Computed values

According to r2SCAN, silicon contacted by amorphous Ni$_{0.50}$Si$_{0.50}$ (sample 1) with B in place of Si at site 1 of plane 3 (4 neighboring Si atoms) has a dopant-induced volume change of -9.17 Å³, an energy remaining after the dopant is removed of -0.00019 eV and an absolute residual volume change after dopant removal of 0.19 Å³. According to r2SCAN (VASP, unrelaxed), wide sample 3 of the S-doped a-Ti$_{0.50}$(Si,Ge)0.50/Si$_{0.5}$Ge$_{0.5}$ junction (dopant in place of Ge at film site 1, 5 Ti + 1 Ge coordination) has a segregation energy ΔE$_{seg}$ vs. bulk of -2.93 eV and a change in n-type Schottky barrier height of -0.0127 eV. At the r2SCAN (VASP, relaxed) level, Al for Si in the film (site 7, with 6 Ti and 2 Si as neighbours) at a contact of amorphous Ti0.50Si0.50 on Si, sample 1 shows a segregation energy ΔE$_{seg}$ vs. bulk of -0.936 eV, a change in n-type Schottky barrier height of 0.00248 eV and a dopant-induced volume change of 2.19 Å³. According to r2SCAN, P for Si in plane 3 (site 2, with 2 Ge and 2 Si as neighbours) at a contact of amorphous Ti0.50(Si,Ge)0.50 on Si0.5Ge0.5, sample 9 has a dopant-induced volume change of 4.84 Å³, an energy remaining after the dopant is removed of 0.0022 eV and an absolute residual volume change after dopant removal of 0.69 Å³. According to RPA (GPAW, free layers: 2, layers: 4), oxygen on Ir(111) has an O adatom adsorption energy (1/4 ML) of -1.56 eV. At the PET-MAD (a learned potential) level, a (10$\bar{1}$3) ruthenium grain boundary decorated with an interstitial S atom in void 1 and a substitutional O atom on the dilated lattice site shows a segregation energy per point defect of -1.08 eV, a GB energy of -0.931 J/m2 and a GB excess volume of 0.876 Å. At the PET-MAD (a learned potential) level, the (100) twist boundary (Σ5) of copper shows a GB energy of 0.82 J/m2 and a GB excess volume of 0.289 Å. At the r2SCAN level, silicon contacted by amorphous Co$_{0.50}$Si$_{0.50}$ (sample 2) with P in place of Si at site 1 of plane 4 (4 neighboring Si atoms) shows a dopant-induced volume change of -1.87 Å³, an energy remaining after the dopant is removed of 0.00024 eV and an absolute residual volume change after dopant removal of 0.089 Å³. At the PET-MAD (a learned potential) level, the Rh Σ7(111) twist GB shows a GB energy of 0.649 J/m2 and a GB excess volume of 0.114 Å. At the r2SCAN (VASP, relaxed) level, the Sn dopant occupying Si site 3 in plane 1 of an amorphous Ti$_{0.50}$Si$_{0.50}$ contact to Si (3 Ti and 3 Si nearest neighbors, sample 23) shows a segregation energy ΔE$_{seg}$ vs. bulk of -0.607 eV, a change in n-type Schottky barrier height of -0.0159 eV and a dopant-induced volume change of 3.10 Å³. At the OrbMol (a learned potential, on PBE0 structures) level, the insertion reaction SnHCl + H$_3$Si–I → H$_3$Si–SnHCl–I shows an E$_{bind}$ of the complex of 38.79 kJ mol⁻¹ and a net energy change from reactants to products of -77.80 kJ mol⁻¹. At the PET-MAD (a learned potential) level, an oxygen adlayer on Ta(110) shows an O adatom adsorption energy (1/4 ML) of -6.37 eV, a differential E$_{ad}$ of O (θ from 1/4 to 1/2 ML) of -5.85 eV, an incremental adsorption energy of O from 1/2 to 1 ML coverage of -4.99 eV and a ν(O–surface) at 1/4 ML coverage of 521 cm-1. According to PET-MAD (a learned potential), the ruthenium (10$\bar{1}$3) grain boundary interstitially co-doped with carbon (sites 1 and 3) and oxygen (site 2) has a segregation energy per point defect of -0.582 eV, a GB energy of -0.631 J/m2 and a GB excess volume of 0.845 Å. At the PET-MAD (a learned potential) level, the H-decorated W Σ5(310) grain boundary (one H atom in each of interstitial voids 1 and 3) shows a segregation energy per point defect of -1.07 eV and a GB excess volume of 0.479 Å. According to LDA (SIESTA, on a learned potential's structure, single-ζ), the C-decorated Σ3(112) GB in Mo (interstitial position 1) has a specific grain boundary resistance of 0.8942 fΩ m². According to a tunnelling model on r2SCAN (VASP, relaxed), Ga for Si in plane 2 (site 1, with 1 Ge and 3 Si as neighbours) at a contact of amorphous Ti0.62(Si,Ge)0.38 on Si0.5Ge0.5, sample 3 has a base-10 logarithm of the contact resistivity in Ω·cm² of -9.15. At the PET-MAD (a learned potential) level, O hopping along Ge(for Si⁰)-Si²⁺-BH(for O) at a Si(001)/SiO2 interface, model A (entry 20: Si-Si 2.36 Å, Si-O-Si 139°) with charge +1 shows a reaction energy ΔE for the diffusion step of -1.50 eV and a migration energy barrier of 1.10 eV. At the HSE06 + SOC level, the Ga dopant occupying Si site 3 in plane 1 of an amorphous Ti$_{0.33}$Si$_{0.67}$ contact to Si (2 Ti and 4 Si nearest neighbors, sample 2) shows a segregation energy ΔE$_{seg}$ vs. bulk of -1.37 eV and a change in n-type Schottky barrier height of 0.0609 eV. According to r2SCAN (VASP, relaxed), silicon contacted by amorphous Ti$_{0.50}$Si$_{0.50}$ (sample 3) with Sb in place of Si at site 1 of plane 3 (4 neighboring Si atoms) has a segregation energy ΔE$_{seg}$ vs. bulk of -0.0135 eV, a change in n-type Schottky barrier height of -0.00681 eV and a dopant-induced volume change of 13.9 Å³. According to CCSD(T) at the basis limit, the pathway for Si(OH)(NH$_2$) insertion into the H$_3$Si-PH$_2$ bond has an E$_{bind}$ of the complex of 7.36 kJ mol⁻¹, an energy barrier of the insertion reaction of 85.57 kJ mol⁻¹ and a net energy change from reactants to products of -118.50 kJ mol⁻¹. According to HSE06 (VASP), O/Ni/Ni/Co(0001) at +1.5% strain has an O adatom adsorption energy (1/4 ML) of -1.99 eV and a work function shift at 1/4 ML coverage of 1.78 eV. At the r2SCAN (VASP, on a learned potential's structure, coarse mesh) level, the Cu Σ11(113) GB with C segregated to interstitial site 1 in a 2× supercell shows a segregation energy per point defect of -0.949 eV. According to PET-MAD (a learned potential, unrelaxed), the a-Ti$_{0.50}$Si$_{0.50}$/Si contact with Si-site P in the film (wide sample #3, site #1, neighbors 2 × Ti, 3 × Si) has a segregation energy ΔE$_{seg}$ vs. bulk of -0.406 eV. At the CCSD(T) at the basis limit level, the insertion of C(OH)(CH3) into H3C-SnH3 shows an energy barrier of the insertion reaction of 42.63 kJ mol⁻¹, a net energy change from reactants to products of -232.18 kJ mol⁻¹ and a ΔE$_{ST}$ of the inserting species of 130.64 kJ mol⁻¹.